Simulation summary

1. cubic V3MoC3 [I-43m]: r²SCAN crystal density 6.64 g/cc, decomposition energy (negative if stable) 26 meV per atom, crystal binding energy relative to isolated atoms 6.59 eV/atom, DOS at the Fermi level 0.48 per eV per atom
2. rhombohedral HfGeSe3 [R-3]: r2SCAN+D4 crystal density 6.43 g/cc, decomposition energy (negative if stable) 127 meV per atom
3. FeCoNiGa [F-43m]: r²SCAN crystal density 8.60 g/cc, crystal binding energy relative to isolated atoms 4.48 eV/atom, DOS at the Fermi level 0.451 per eV per atom
4. Co5Ge2Sb [I4/mcm]: r²SCAN crystal density 8.98 g/cc, decomposition energy (negative if stable) 222 meV per atom, crystal binding energy relative to isolated atoms 4.10 eV/atom, DOS at the Fermi level 0.19 per eV per atom
5. PrC16Br2 [Imma]: r2SCAN+rVV10 crystal density 2.89 g/cc, decomposition energy (negative if stable) 56 meV per atom, DOS at the Fermi level 0.15 per eV per atom
6. rhombohedral CaNiO3 [R-3]: r2SCAN+U crystal density 4.36 g/cc, decomposition energy (negative if stable) 119 meV per atom
7. monoclinic Ba7AgNb16O48 [Pm]: r2SCANh crystal density 5.61 g/cc, decomposition energy (negative if stable) 13 meV per atom
8. orthorhombic GeO2 (germanium oxide) [Pbcn]: r²SCAN crystal density 6.29 g/cc, decomposition energy (negative if stable) 26 meV per atom, crystal binding energy relative to isolated atoms 4.98 eV/atom [experiment: GeO2 (tetragonal, P42/mnm): density = 6.239 g/cm³ (298 K), cohesive energy = 4.9919 eV per atom (0 K)]
9. NaMgCd3InO6 [C2]: r²SCAN crystal density 6.81 g/cc, decomposition energy (negative if stable) 44 meV per atom, crystal binding energy relative to isolated atoms 3.82 eV/atom
10. monoclinic Sr4Nd4Ga3AlO16 [C2]: r²SCAN crystal density 6.50 g/cc, decomposition energy (negative if stable) 12 meV per atom
11. orthorhombic ThFe2SiC [Cmcm]: r²SCAN crystal density 8.56 g/cc, decomposition energy (negative if stable) -34 meV per atom, crystal binding energy relative to isolated atoms 5.94 eV/atom, DOS at the Fermi level 0.14 per eV per atom
12. cubic Y6Al2N [Fm-3m]: r²SCAN crystal density 4.50 g/cc, decomposition energy (negative if stable) 76 meV per atom, crystal binding energy relative to isolated atoms 4.70 eV/atom, DOS at the Fermi level 0.84 per eV per atom
13. defect chalcopyrite zinc gallium sulfide: r²SCAN crystal density 3.77 g/cc, decomposition energy (negative if stable) -30 meV per atom [experiment: density = 3.8 g/cm³ (defect chalcopyrite, structure uncertain)]
14. trigonal Mg3Al4As6S8Cl2 [P-3m1]: r2SCAN+rVV10 crystal density 3.10 g/cc, decomposition energy (negative if stable) 31 meV per atom, crystal binding energy relative to isolated atoms 3.99 eV/atom
15. monoclinic PbVO3(OH) [Pc]: r2SCAN+rVV10 crystal density 5.47 g/cc, decomposition energy (negative if stable) 29 meV per atom, crystal binding energy relative to isolated atoms 5.06 eV/atom
16. KTl3UO5 [Cm]: r²SCAN crystal density 8.19 g/cc, crystal binding energy relative to isolated atoms 4.66 eV/atom
17. Ti2TaCN2 [P63/mmc]: r²SCAN crystal density 8.72 g/cc, decomposition energy (negative if stable) 74 meV per atom, crystal binding energy relative to isolated atoms 7.20 eV/atom, DOS at the Fermi level 0.41 per eV per atom
18. orthorhombic OsSiS [Pmn21]: r2SCAN+rVV10 crystal density 9.15 g/cc, decomposition energy (negative if stable) 84 meV per atom, crystal binding energy relative to isolated atoms 5.92 eV/atom
19. trigonal MnAs2O6 [P-31m]: r²SCAN crystal density 5.32 g/cc, decomposition energy (negative if stable) -15 meV per atom, crystal binding energy relative to isolated atoms 4.42 eV/atom
20. Ba2YRe2Co2Si4 [I-4m2]: r²SCAN crystal density 6.41 g/cc, crystal binding energy relative to isolated atoms 5.10 eV/atom, DOS at the Fermi level 0.633 per eV per atom
21. monoclinic FeVW4Se12 [Pm]: r²SCAN crystal density 7.67 g/cc, decomposition energy (negative if stable) 55 meV per atom, crystal binding energy relative to isolated atoms 4.53 eV/atom
22. monoclinic NaSr3GaSbAsTe2 [P21/c]: r2SCAN+rVV10 crystal density 4.70 g/cc, crystal binding energy relative to isolated atoms 3.63 eV/atom
23. orthorhombic TaO(AsO4) [Pnma]: r²SCAN crystal density 5.05 g/cc, decomposition energy (negative if stable) 9 meV per atom, crystal binding energy relative to isolated atoms 5.75 eV/atom
24. CuAl(PO4)F [P-1]: r²SCAN crystal density 4.08 g/cc, decomposition energy (negative if stable) 75 meV per atom, crystal binding energy relative to isolated atoms 5.34 eV/atom
25. tetragonal Hf5Au10Zn3In2 [I4/mmm]: r²SCAN crystal density 15.07 g/cc, crystal binding energy relative to isolated atoms 4.22 eV/atom, DOS at the Fermi level 0.28 per eV per atom
26. monoclinic HgV2TeO8 [P21/c]: r²SCAN crystal density 4.97 g/cc, decomposition energy (negative if stable) 43 meV per atom, crystal binding energy relative to isolated atoms 4.66 eV/atom
27. monoclinic La7Sc8ThO24 [Pm]: r²SCAN crystal density 6.06 g/cc, decomposition energy (negative if stable) 29 meV per atom, crystal binding energy relative to isolated atoms 7.15 eV/atom, DOS at the Fermi level 0.21 per eV per atom
28. NiTiTeO6 [P-31c]: r2SCAN+U crystal density 5.56 g/cc, decomposition energy (negative if stable) 56 meV per atom
29. Li4Ba3Si2N6 [C2/m]: r²SCAN crystal density 4.78 g/cc, decomposition energy (negative if stable) 19 meV per atom, crystal binding energy relative to isolated atoms 4.33 eV/atom
30. monoclinic Ta27Se8S4 [C2/m]: r²SCAN crystal density 12.52 g/cc, decomposition energy (negative if stable) 30 meV per atom, crystal binding energy relative to isolated atoms 6.86 eV/atom, DOS at the Fermi level 0.46 per eV per atom
31. triclinic SnV2O4 [P1]: r²SCAN crystal density 4.60 g/cc, decomposition energy (negative if stable) 145 meV per atom, crystal binding energy relative to isolated atoms 5.58 eV/atom
32. hexagonal Co4IrPd4 [P63/mmc]: r²SCAN crystal density 11.86 g/cc, decomposition energy (negative if stable) 37 meV per atom, crystal binding energy relative to isolated atoms 4.69 eV/atom, DOS at the Fermi level 0.61 per eV per atom